CsKHg2SbAs (P3m1) by r²SCAN+rVV10 → nearest-neighbour bond length d(Hg–As) 2.72 angstrom, nearest-neighbour bond length d(Hg–Sb) 2.73 angstrom, nearest-neighbour bond length d(K–Hg) 3.54 angstrom, nearest-neighbour bond length d(Cs–As) 3.85 angstrom
MgMn4Cr2O12 (C2) by r²SCAN+U+rVV10 → nearest-neighbour bond length d(Mn–O) 1.87 angstrom, nearest-neighbour bond length d(Cr–O) 1.93 angstrom, nearest-neighbour bond length d(Mg–O) 2.15 angstrom
C12H16Cu3N16O2 (C2/m) by r²SCAN+rVV10 → nearest-neighbour bond length d(C–H) 1.09 angstrom, nearest-neighbour N–N distance 1.31 angstrom, nearest-neighbour bond length d(C–N) 1.33 angstrom, nearest-neighbour bond length d(C–O) 1.42 angstrom, nearest-neighbour bond length d(Cu–N) 1.97 angstrom
CrMnFe14 (Cmmm) by r2SCAN meta-GGA → nearest-neighbour Fe–Fe distance 2.44 angstrom, nearest-neighbour bond length d(Cr–Fe) 2.49 angstrom, nearest-neighbour bond length d(Mn–Fe) 2.49 angstrom